First-principles data

Crystal, Symmetry, Case, Functional, Remark, Result
stillwellite-type calcium borophosphate, -, holes, r2SCAN + spin-orbit coupling, -, Seebeck coefficient α for a doping density of 1e+18/cm³ at 600 K 726 uV/K; Seebeck coefficient α for a doping density of 1e+19/cm³ at 600 K 528 uV/K; Seebeck coefficient α for a doping density of 1e+20/cm³ at 600 K 329 uV/K; Seebeck coefficient α for a doping density of 1e+21/cm³ at 600 K 128 uV/K
monoclinic CaInTaO₅, C2/c, -, r²SCAN, has imaginary modes, phonon ω_min (imaginary modes negative) -90 cm-1; phonon cutoff frequency 889 cm-1
rhombohedral InGaCr₂O₆, R3, -, HSE, -, electronic contribution to the dielectric constant 4.60; index of refraction 2.15; birefringence Δn 0.021; sub-bandgap reflectance 0.133; electronic polarizability 13.5 Å³ per formula unit
tetragonal K₂BaTa₂O₇, I4/mmm, -, r²SCAN, -, phonon cutoff frequency 881 cm-1; maximum ωLO(Γ) 828 cm-1; mean phonon frequency 301 cm-1; Debye temperature θD from the average phonon frequency 577 K; largest phonon band gap 31 cm-1; zero-point vibrational energy (ZPVE) 55.9 meV per atom
triclinic CdAlCl₄, P1̄, holes, r2SCAN + spin-orbit coupling, "The holes are so heavy that they may hop rather than move in bands, which the calculation assumes", Seebeck coefficient α for a doping density of 1e+18/cm³ at 300 K 748 uV/K; Seebeck coefficient α for a doping density of 1e+19/cm³ at 300 K 550 uV/K; Seebeck coefficient α for a doping density of 1e+20/cm³ at 300 K 352 uV/K; Seebeck coefficient α for a doping density of 1e+21/cm³ at 300 K 155 uV/K
Na2AuSb, Cmcm, -, r2SCAN and r2SCAN+rVV10, -, low-frequency dielectric constant 20.8
CdZn7Se8, F-43m, holes, HSE06 + spin-orbit coupling, -, Seebeck coefficient α for a doping density of 1e+18/cm³ at 900 K 668 uV/K; Seebeck coefficient α for a doping density of 1e+19/cm³ at 900 K 470 uV/K; Seebeck coefficient α for a doping density of 1e+20/cm³ at 900 K 278 uV/K; Seebeck coefficient α for a doping density of 1e+21/cm³ at 900 K 115 uV/K
orthorhombic HoZn₂, Imma, -, r²SCAN, -, phonon energy ħω below which 50% of the resistivity ρ(77 K) arises 10 meV
Ti2Ge3Si, C2221, -, r²SCAN, -, "plasma energy ħω_p along a 5.2 eV; ħω_p,b 5.0 eV; Drude plasma energy ħω_p in the c direction 4.9 eV"
β-Y₅Mg₂₄, -, -, r²SCAN, -, root-mean-square displacement of Y along one axis at 0 K 0.044 angstrom; root-mean-square displacement of Mg along one axis at 0 K 0.066 angstrom
GeSeS, P21/c, -, r2SCAN+rVV10, -, average on-site IFC (Ge) 243 N/m; average on-site IFC (Se) 131 N/m; average on-site IFC (S) 149 N/m
tetragonal samarium(III) arsenate, I4₁/amd, -, r²SCAN, 4f levels left out, calculated minimum direct band gap 4.85 eV